DFT-r2SCAN run on monoclinic HfO2 (P21/c), C on O's site next to Zr on Hf's site, charge +3, at a 3-fold site of O, C1 symmetry, local vibrational mode: the 2nd highest of 2, mainly a stretch of O-C (remark: its lab check passed, but had no case like this) finished: ¹²C→¹³C isotope shift of the harmonic frequency for the defect's C atom = -23.2 cm-1, Δω_harm (¹⁶O → ¹⁸O at an O site 1.41 Å from the defect C) = -13.6 cm-1
DFT-r2SCAN run on wurtzite GaN (P63mc), Si on Ga's site next to interstitial N, charge 0, Cs symmetry, local vibrational mode: the 6th highest of 11 (remark: may lie within the host's longitudinal optical band) finished: Δω_harm (²⁸Si→³⁰Si at defect Si) = -4.5 cm-1, isotopic shift in harmonic frequency on replacing ¹⁴N with ¹⁵N at a site 1.79 Å from the defect's Si = -10.4 cm-1
DFT-r2SCAN run on diamond cubic Si (Fd-3m), C on Si's site next to In on Si's site, charge -1, C3v symmetry, local vibrational mode: the highest of 2, 2-fold degenerate finished: ¹²C→¹³C isotope shift of the harmonic frequency for the defect's C atom = -21.1 cm-1
DFT-r2SCAN run on 4H-SiC (P63mc), vacancy of Si next to interstitial H, 4H polytype, charge -2, C1 but nearly Cs symmetry, local vibrational mode: the 2nd highest of 3, a bend or wag of H across its bond to C finished: ¹²C→¹³C isotope shift of the harmonic frequency for one C atom 1.10 Å from the defect's H = -6.8 cm-1
DFT-r2SCAN run on alpha-Al2O3 (R-3c), N on O's site next to a vacancy of Al, charge +4, C1 symmetry, local vibrational mode: the 2nd highest of 3, mainly a stretch of O-N (remark: its lab check passed, but had no case like this) finished: change in harmonic vibrational frequency on ¹⁵N labelling of the ¹⁴N atom of the defect = -26.3 cm-1, Δω_harm (¹⁶O → ¹⁸O at an O site 1.28 Å from the defect N) = -15.2 cm-1
DFT-r2SCAN run on β-Si3N4 (P63/m), Mg on Si's site next to Si on N's site, charge 0, Cs symmetry, local vibrational mode: the only one, mostly of atoms other than the defect's Si, in a phonon gap (remark: its lab check passed, but had no case like this) finished: isotopic shift in harmonic frequency on replacing ¹⁴N with ¹⁵N at a site 1.87 Å from the defect's Si = -8.4 cm-1
DFT-r2SCAN run on alpha-quartz SiO2 (P3221), C on O's site next to C on Si's site, charge 0, C1 symmetry, local vibrational mode: the 3rd highest of 3, in a phonon gap (remark: its lab check passed, but had no case like this) finished: harmonic isotopic shift Δν of the doubly labelled ¹³C₂ defect relative to the ¹²C₂ defect = -12.1 cm-1, Δω_harm (¹⁶O → ¹⁸O at an O site 1.33 Å from the defect C) = -14.5 cm-1